Simulation summary

## IGZO [P2/m, No. 10], technetium at the gallium position, cation-ordered structure, total magnetic moment 1 μB for q = +3 and 2 μB for q = +2
DD-r²SCAN results
remark: such values missed their lab check
relaxation energy (charge +3, from the geometry of charge +2): 0.95 eV
Huang Rhys factor (charge +3, from the geometry of charge +2): 23
effective phonon energy (charge +3, along the +3/+2 configuration coordinate): 36 meV
relaxation energy (charge +2, from the geometry of charge +3): 1.05 eV
Huang Rhys factor (charge +2, from the geometry of charge +3): 25
effective phonon energy (charge +2, along the +3/+2 configuration coordinate): 37 meV

## gas-phase ion-pair formation e⁻ + GaCl2(SMe) → GaCl2⁻ + SMe⁺ + e⁻
CCSD(T)//ωB97X-D3(BJ) results
remark: not checked against measurements
thermochemical threshold energy at 0 K: 9.46 eV

## a-HfO2 slab with 6.7 surface OH per nm², reaction triazole → C2H2N3* + H* (by N-H scission; triazole = 1,2,4-triazole), cell footprint 1.19 nm², gas pressure set to 10 Pa
transition-state theory on ωB97M-V//r²SCAN+rVV10 results
remark: r2SCAN+rVV10 missed its lab check on sticking probabilities; one patch of a glass that a learned potential made; the product can fall back, so it assumes a further step that takes 1 s; with estimated vibrations
log10 of the net rate per site in s⁻¹, ignoring competing reactions (150 °C): -3.8
log10 of the net rate per site in s⁻¹, ignoring competing reactions (250 °C): -3.2
log10 of the net rate per site in s⁻¹, ignoring competing reactions (350 °C): -3.7
log10 of the net rate per site in s⁻¹, ignoring competing reactions (450 °C): -5.0

## clean Ru(0001), surface Ru atom (bonded to 9 Ru, and to 2 C of the adsorbate; 0.1 Å above the adsorbate-free surface's top heavy atom) beside the adsorbed product of the step Pt(MeCp)Me3 → C9H15Pt* + H* (Pt(MeCp)Me3 dissociates at a C-H bond of the ring's methyl), surface coverage 0.99 nm⁻²
r²SCAN on r²SCAN+rVV10 geometries results
remark: the product may have lower forms
Bader charge of Ru (ground state): 0.04 e
Bader charge of Ru (with the core hole, counting its charge): -0.24 e

## elementary step SiCl2* → SiCl* + Cl* on the Si-terminated (011) surface of MnP-type RhSi (axes b < a < c)
rev-vdW-DF2 results
Si-Cl distance in the transition state (breaking bond): 3.46 Å
magnitude of the transition state's imaginary frequency (rigid slab): 105 cm-1
net Bader charge on the adsorbate in the transition state: -0.06 e
zero-point correction to the forward barrier: -0.02 eV

## freestanding anatase (I41/amd) TiO2 (001) slab with 8 cation layers, clean surface
r²SCAN+rVV10 results
remark: not checked against measurements
surface stress along the cell's 3.77 Å edge (positive if tensile): -1.38 N/m
surface stress perpendicular to the cell's 3.77 Å edge (positive if tensile): 6.77 N/m
magnitude of the shear surface stress along the cell's 3.77 Å edge: 0.01 N/m

## gas-phase reaction AlH2(OtBu) → AlH2 + OtBu
ωB97M(2)//PBE0-D3(BJ) results
remark: not checked against measurements
bond dissociation enthalpy at 298 K: 492.7 kJ/mol

## loss of one H atom from adsorbed SiHCl3 to the Mo(110) surface, leaving SiCl3* and H*
harmonic transition-state theory on rev-vdW-DF2 results
remark: this method missed its lab check on barriers; it probably has a faster way to split; the saddle is mainly another motion than the bond's breaking
log10 of the forward rate constant in s⁻¹ (200 °C): 10.8
log10 of the forward rate constant in s⁻¹ (300 °C): 11.1
log10 of the forward rate constant in s⁻¹ (400 °C): 11.3
log10 of the backward rate constant in s⁻¹ (300 °C, per site at unit coverages): -7.8
log10 of the reaction probability per collision from the gas (300 °C): -0.4

## 4H polytype of SiC (P6₃mc) in which phosphorus occupies 0.781% of the carbon sites (3.8×10²⁰ dopants per cm³), neutral dopant in a periodic supercell, quasi-cubic site with 4 Si neighbors, undoped r2SCAN lattice parameters, 3m site symmetry, without SOC
r2SCAN results
remark: the same calculation in HSE06 missed its lab check; another form is close in energy, and other methods may prefer it
optical effective mass (undoped host with as many electrons in rigid bands): 0.407 m_e
unscreened plasma energy (undoped host with as many electrons in rigid bands): 1.13 eV

## khatyrkite (copper dialuminide), yttrium at the aluminum position
PBEsol results
remark: not checked against measurements
lowest principal value of the elastic dipole (positive if it expands the crystal): 2.5 eV
middle principal value of the elastic dipole (positive if it expands the crystal): 8.3 eV
highest principal value of the elastic dipole (positive if it expands the crystal): 15.4 eV

## 4H-silicon carbide, calcium at the silicon position, 4H structure, k site of the Si sublattice, defect charge -2, 1e20 defects per cm³, phonon-carrier scattering excluded
HSE06 (partly with r²SCAN force constants) + T-matrix and Boltzmann transport results
remark: the same calculation in r2SCAN missed its lab check on dopants that give free carriers; the defect's scattering is probably a little low; from a small supercell, whose images affect the defect strongly
mean phonon-defect scattering rate (2 THz): 0.60 ns⁻¹
mean phonon-defect scattering rate (3 THz): 4.7 ns⁻¹
mean phonon-defect scattering rate (4 THz): 52 ns⁻¹
mean phonon-defect scattering rate (6 THz): 160 ns⁻¹
mean phonon-defect scattering rate (8 THz): 110 ns⁻¹
mean phonon-defect scattering rate (12 THz): 85 ns⁻¹

## the gas-phase reaction ZrCl4 → ZrCl3 + Cl
rev-vdW-DF2//PBE0-D3(BJ) results
remark: not checked against measurements
reaction enthalpy at 298 K: 484.8 kJ/mol

## Ta(CH3O)2 adsorbed on (10-11)-oriented ε-TaN terminated by nitrogen atoms
rev-vdW-DF2 results
net Bader charge on the adsorbate: 0.56 e
work function change on adsorption (one adsorbate per 1.12 nm²): -0.89 eV
highest harmonic wavenumber of the adsorbate: 3020 cm-1

## gas-phase dissociation WCl5(OEt)⁺ → WCl5⁺ + OEt
ωB97M-V//ωB97X-D3(BJ) results
remark: not checked against measurements; a structure keeps a stray imaginary mode; the ion is at best metastable
dissociation energy at 0 K: 1.75 eV

## wurtzite AlN with La on 33.3% of the cation sites, (0001) film at -1% biaxial strain, one quasi-random Al32La16N48 cell
r2SCAN results
remark: the same calculation in r2SCAN+rVV10 missed its lab check
electromechanical coupling kt²: 2.2 %

## amorphous InZnO_x (In/Zn = 1/5), metal with a share of the trapped electrons at interstitial H (charge -1; with two electrons trapped on metals)
r2SCAN results
remark: such values missed their lab check, which had only other elements; a learned potential made the glass; most sites may ionize in a larger cell; some sites include a lasting rearrangement of the glass; most sites are probably less stable than at charge +1
size of the quadrupole coupling C_Q of ¹¹⁵In (mean over 5 sites where that is In): 233 MHz
size of the quadrupole coupling C_Q of ¹¹⁵In (lowest of 5 sites where that is In): 115 MHz
size of the quadrupole coupling C_Q of ¹¹⁵In (highest of 5 sites where that is In): 322 MHz
scatter (1σ) of the size of the quadrupole coupling C_Q of ¹¹⁵In (over 5 sites where that is In): 97 MHz

## porous organosilicate glass (SiCOH) with two methyl groups to three Si (modelled as Si27C18O45H54), one H2O molecule, at one cell's lowest site, centred 2.77 Å from the nearest atom of the undisturbed glass, closest contact H to O 2.15 Å, at rest
r²SCAN+rVV10 results
remark: the glass is a bond-switching model
Bader charge of the molecule: -0.02 e
longest bond length in the molecule: 0.969 Å
largest displacement of an atom of the glass: 0.24 Å
strain energy of the glass: 0.03 eV

## the gas-phase dissociative ionization e⁻ + GaH(OiPr) → GaH + OiPr⁺ (rearranged) + 2 e⁻
PBE0-D3(BJ)//ωB97X-D3(BJ) results
remark: not checked against measurements
thermochemical threshold energy at 0 K: 7.99 eV

## zirconium trialuminide [I4/mmm, No. 139], zirconium monovacancy, Strukturbericht D0_23
r²SCAN + dilute-defect thermodynamics results
remark: this method missed its lab check on diffusion in compounds
effective (Arrhenius) formation energy at 300 °C (stoichiometric crystal): 1.62 eV
effective (Arrhenius) formation energy at 300 °C (0.2 at.% excess Al): 0.04 eV
effective (Arrhenius) formation energy at 300 °C (0.2 at.% excess Zr): 2.85 eV

## gas-phase dissociation SiF(OEt)⁻ → SiF⁻ + OEt
ωB97M-V//ωB97X-D3(BJ) results
remark: not checked against measurements; a structure keeps a stray imaginary mode; the ion is at best metastable
dissociation energy at 0 K: 4.12 eV

## gas-phase dissociative ionization e⁻ + SiCl2(OiPr) → SiCl(OiPr)⁺ + Cl + 2 e⁻
PBE0-D3(BJ)//ωB97X-D3(BJ) results
remark: not checked against measurements
thermochemical threshold energy at 0 K: 11.58 eV

## α-cristobalite SiO2(101) with 4.9 single silanols per nm², reaction O-SiH2I* + OH → O-SiH2(OH)* + I (ligand's substitution by a radical; following O-H* + SiH2I2 → O-SiH2I* + HI; the grafted Si is bonded to one O of the surface), 1.63 nm² cell
r²SCAN+rVV10 results
remark: not checked against measurements
reaction energy (from the separated reactants to the separated products): -2.07 eV
reaction energy (from the separated reactants to the separated products, at the best site found): -2.30 eV
reaction energy (from the separated reactants to the adsorbed products, before desorption): -2.31 eV
desorption energy of the gaseous product: 0.24 eV

## clean NiAl(110), F atom (in F5W; bonded to W, and to Al of the surface; F-W 2.12 Å, F-surface Al 1.83 Å) of reacted WF6 (split into F5W (on Al and Ni) and F (on Al)), surface coverage 1.08 nm⁻²
PBEsol ΔSCF on r²SCAN+rVV10 geometries results
remark: not checked against measurements; other products may be lower
core-level F 1s binding-energy shift (relative to F bonded to W in gaseous WF6, after adding the adsorbate-free surface's work function): -3.45 eV

## dissociative attachment process e + RuH2Cl2 → H⁻ + RuHCl2 in the gas phase
B2GP-PLYP-D3(BJ)//ωB97X-D3(BJ) results
remark: not checked against measurements
thermochemical threshold energy at 0 K: 1.92 eV